DFT results

Cs$_2$EuCl$_4$ (I4/mmm)
functional: r²SCAN+rVV10 shifted to the HSE06 gap
optical absorption edge at 1 μm⁻¹ (direct transitions only): 2.97 eV
computed optical absorption onset relative to E$_g$: 0.05 eV
optical absorption edge at 10 μm⁻¹ (direct transitions only): 3.81 eV
direct absorption coefficient at 589 nm: 0.00 per μm
ideal solar cell efficiency η (thickness L = 0.5 μm, direct absorption): 4.7 %

C$_7$H$_7$N$_5$O$_2$S (P$\bar{1}$)
functional: r²SCAN+rVV10 shifted to the HSE06 gap
optical absorption edge at 1 μm⁻¹ (direct transitions only): 4.85 eV
computed optical absorption onset relative to E$_g$: 0.07 eV
optical absorption edge at 10 μm⁻¹ (direct transitions only): 4.97 eV
direct absorption coefficient at 589 nm: 0.00 per μm
ideal solar cell efficiency η (thickness L = 0.5 μm, direct absorption): 0.0 %

MnSO4 (Cmcm)
functional: r²SCAN+U shifted to the HSE06 gap
optical absorption edge at 1 μm⁻¹ (direct transitions only): 6.42 eV
computed optical absorption onset relative to E$_g$: 0.44 eV
optical absorption edge at 10 μm⁻¹ (direct transitions only): 7.02 eV
direct absorption coefficient at 589 nm: 0.00 per μm
ideal solar cell efficiency η (thickness L = 0.5 μm, direct absorption): 0.0 %

C$_8$H$_{10}$O$_5$ (P2$_1$)
functional: r²SCAN+rVV10 shifted to the HSE06 gap
optical absorption edge at 1 μm⁻¹ (direct transitions only): 4.94 eV
computed optical absorption onset relative to E$_g$: 0.00 eV
optical absorption edge at 10 μm⁻¹ (direct transitions only): 4.96 eV
direct absorption coefficient at 589 nm: 0.00 per μm
ideal solar cell efficiency η (thickness L = 0.5 μm, direct absorption): 0.0 %

BeMnSe$_2$ (I$\bar{4}$2d)
functional: r²SCAN shifted to the HSE06 gap
optical absorption edge at 1 μm⁻¹ (direct transitions only): 3.51 eV
computed optical absorption onset relative to E$_g$: 0.00 eV
optical absorption edge at 10 μm⁻¹ (direct transitions only): 3.61 eV
direct absorption coefficient at 589 nm: 0.00 per μm
ideal solar cell efficiency η (thickness L = 0.5 μm, direct absorption): 1.2 %

Li2(NH3BH3)(BH4)2 (Pnma)
functional: r²SCAN shifted to the HSE06 gap
optical absorption edge at 1 μm⁻¹ (direct transitions only): 7.96 eV
computed optical absorption onset relative to E$_g$: 0.13 eV
optical absorption edge at 10 μm⁻¹ (direct transitions only): 8.30 eV
direct absorption coefficient at 589 nm: 0.00 per μm
ideal solar cell efficiency η (thickness L = 0.5 μm, direct absorption): 0.0 %

CuGaI$_2$Br$_2$ (P1)
functional: r²SCAN+rVV10 shifted to the HSE06 gap
optical absorption edge at 1 μm⁻¹ (direct transitions only): 3.21 eV
computed optical absorption onset relative to E$_g$: 0.06 eV
optical absorption edge at 10 μm⁻¹ (direct transitions only): 3.51 eV
direct absorption coefficient at 589 nm: 0.00 per μm
ideal solar cell efficiency η (thickness L = 0.5 μm, direct absorption): 2.8 %

LaAcMgO$_4$ (Cmcm)
functional: r²SCAN shifted to the HSE06 gap
optical absorption edge at 1 μm⁻¹ (direct transitions only): 5.46 eV
computed optical absorption onset relative to E$_g$: 1.68 eV
optical absorption edge at 10 μm⁻¹ (direct transitions only): 5.91 eV
direct absorption coefficient at 589 nm: 0.00 per μm
ideal solar cell efficiency η (thickness L = 0.5 μm, direct absorption): 0.0 %

K$_2$Hg$_2$(SO$_3$)Cl$_4$ (P2$_1$/m)
functional: r²SCAN shifted to the HSE06 gap
optical absorption edge at 1 μm⁻¹ (direct transitions only): 3.92 eV
computed optical absorption onset relative to E$_g$: 0.43 eV
optical absorption edge at 10 μm⁻¹ (direct transitions only): 4.04 eV
direct absorption coefficient at 589 nm: 0.00 per μm
ideal solar cell efficiency η (thickness L = 0.5 μm, direct absorption): 0.1 %

TlBiMnBr$_6$ (P$\bar{3}$1c)
functional: r²SCAN+U+rVV10 shifted to the HSE06 gap
optical absorption edge at 1 μm⁻¹ (direct transitions only): 3.71 eV
computed optical absorption onset relative to E$_g$: 0.03 eV
optical absorption edge at 10 μm⁻¹ (direct transitions only): 3.93 eV
direct absorption coefficient at 589 nm: 0.00 per μm
ideal solar cell efficiency η (thickness L = 0.5 μm, direct absorption): 0.5 %

8H-Ba$_2$CrTaO$_6$
functional: r²SCAN+U shifted to the HSE06 gap
optical absorption edge at 1 μm⁻¹ (direct transitions only): 4.04 eV
computed optical absorption onset relative to E$_g$: 0.16 eV
optical absorption edge at 10 μm⁻¹ (direct transitions only): 4.27 eV
direct absorption coefficient at 589 nm: 0.00 per μm
ideal solar cell efficiency η (thickness L = 0.5 μm, direct absorption): 0.0 %

BaCu4TiO(PO4)4 (P4/nmm)
functional: r²SCAN shifted to the HSE06 gap
optical absorption edge at 1 μm⁻¹ (direct transitions only): 4.24 eV
computed optical absorption onset relative to E$_g$: 0.10 eV
optical absorption edge at 10 μm⁻¹ (direct transitions only): 4.33 eV
direct absorption coefficient at 589 nm: 0.00 per μm
ideal solar cell efficiency η (thickness L = 0.5 μm, direct absorption): 0.0 %

calcium-ferrite-type CaCr$_2$O$_4$
functional: r²SCAN+U shifted to the HSE06 gap
optical absorption edge at 1 μm⁻¹ (direct transitions only): 4.69 eV
computed optical absorption onset relative to E$_g$: 0.02 eV
optical absorption edge at 10 μm⁻¹ (direct transitions only): 5.03 eV
direct absorption coefficient at 589 nm: 0.00 per μm
ideal solar cell efficiency η (thickness L = 0.5 μm, direct absorption): 0.0 %

CsFeF$_4$ (P4/nmm)
functional: r²SCAN+U shifted to the HSE06 gap
optical absorption edge at 1 μm⁻¹ (direct transitions only): 5.09 eV
computed optical absorption onset relative to E$_g$: 0.21 eV
optical absorption edge at 10 μm⁻¹ (direct transitions only): 5.70 eV
direct absorption coefficient at 589 nm: 0.00 per μm
ideal solar cell efficiency η (thickness L = 0.5 μm, direct absorption): 0.0 %

C$_8$H$_8$N$_4$O$_2$ (P$\bar{1}$)
functional: r²SCAN+rVV10 shifted to the HSE06 gap
optical absorption edge at 1 μm⁻¹ (direct transitions only): 3.80 eV
computed optical absorption onset relative to E$_g$: 0.01 eV
optical absorption edge at 10 μm⁻¹ (direct transitions only): 3.88 eV
direct absorption coefficient at 589 nm: 0.00 per μm
ideal solar cell efficiency η (thickness L = 0.5 μm, direct absorption): 0.3 %

K4ICl3 (Cmmm)
functional: r²SCAN+rVV10 shifted to the HSE06 gap
optical absorption edge at 1 μm⁻¹ (direct transitions only): 5.59 eV
computed optical absorption onset relative to E$_g$: 0.36 eV
optical absorption edge at 10 μm⁻¹ (direct transitions only): 6.64 eV
direct absorption coefficient at 589 nm: 0.00 per μm
ideal solar cell efficiency η (thickness L = 0.5 μm, direct absorption): 0.0 %

RbNaBr2 (R-3m)
functional: r²SCAN+rVV10 shifted to the HSE06 gap
optical absorption edge at 1 μm⁻¹ (direct transitions only): 5.39 eV
computed optical absorption onset relative to E$_g$: 0.02 eV
optical absorption edge at 10 μm⁻¹ (direct transitions only): 6.17 eV
direct absorption coefficient at 589 nm: 0.00 per μm
ideal solar cell efficiency η (thickness L = 0.5 μm, direct absorption): 0.0 %

Na2UB2O7 (C2/c)
functional: r²SCAN shifted to the HSE06 gap
optical absorption edge at 1 μm⁻¹ (direct transitions only): 4.56 eV
computed optical absorption onset relative to E$_g$: 0.50 eV
optical absorption edge at 10 μm⁻¹ (direct transitions only): 5.02 eV
direct absorption coefficient at 589 nm: 0.00 per μm
ideal solar cell efficiency η (thickness L = 0.5 μm, direct absorption): 0.0 %

TlZnInCl$_6$ (P312)
functional: r²SCAN+rVV10 shifted to the HSE06 gap
optical absorption edge at 1 μm⁻¹ (direct transitions only): 4.38 eV
computed optical absorption onset relative to E$_g$: 0.16 eV
optical absorption edge at 10 μm⁻¹ (direct transitions only): 4.61 eV
direct absorption coefficient at 589 nm: 0.00 per μm
ideal solar cell efficiency η (thickness L = 0.5 μm, direct absorption): 0.0 %

BaLaAgCl6 (P-31c)
functional: r²SCAN+rVV10 shifted to the HSE06 gap
optical absorption edge at 1 μm⁻¹ (direct transitions only): 5.35 eV
computed optical absorption onset relative to E$_g$: 0.05 eV
optical absorption edge at 10 μm⁻¹ (direct transitions only): 5.41 eV
direct absorption coefficient at 589 nm: 0.00 per μm
ideal solar cell efficiency η (thickness L = 0.5 μm, direct absorption): 0.0 %

La$_3$(SeO$_3$)$_4$F (P6$_3$mc)
functional: r²SCAN shifted to the HSE06 gap
optical absorption edge at 1 μm⁻¹ (direct transitions only): 5.85 eV
computed optical absorption onset relative to E$_g$: 0.19 eV
optical absorption edge at 10 μm⁻¹ (direct transitions only): 6.05 eV
direct absorption coefficient at 589 nm: 0.00 per μm
ideal solar cell efficiency η (thickness L = 0.5 μm, direct absorption): 0.0 %

monoclinic ZnWO$_4$
functional: r²SCAN shifted to the HSE06 gap
optical absorption edge at 1 μm⁻¹ (direct transitions only): 4.55 eV
computed optical absorption onset relative to E$_g$: 0.14 eV
optical absorption edge at 10 μm⁻¹ (direct transitions only): 4.93 eV
direct absorption coefficient at 589 nm: 0.00 per μm
ideal solar cell efficiency η (thickness L = 0.5 μm, direct absorption): 0.0 %

Ca$_3$Rh$_2$H$_{12}$ (P$\bar{3}$m1)
functional: r²SCAN shifted to the HSE06 gap
optical absorption edge at 1 μm⁻¹ (direct transitions only): 4.29 eV
computed optical absorption onset relative to E$_g$: 0.43 eV
optical absorption edge at 10 μm⁻¹ (direct transitions only): 4.44 eV
direct absorption coefficient at 589 nm: 0.00 per μm
ideal solar cell efficiency η (thickness L = 0.5 μm, direct absorption): 0.0 %

Rb$_2$LiDyCl$_6$ (P2$_1$/c)
functional: r²SCAN+rVV10 shifted to the HSE06 gap
remark: 4f levels left out
optical absorption edge at 1 μm⁻¹ (direct transitions only): 6.70 eV
computed optical absorption onset relative to E$_g$: 0.14 eV
optical absorption edge at 10 μm⁻¹ (direct transitions only): 6.84 eV
direct absorption coefficient at 589 nm: 0.00 per μm
ideal solar cell efficiency η (thickness L = 0.5 μm, direct absorption): 0.0 %